DFT results

- gas-phase ion-pair formation e⁻ + PdCp → Pd⁺ + Cp⁻ + e⁻: ωB97M-V//ωB97X-D3(BJ) (remark: not checked against measurements; a structure keeps a stray imaginary mode) 0 K thermochemical limit for the reaction 8.22 eV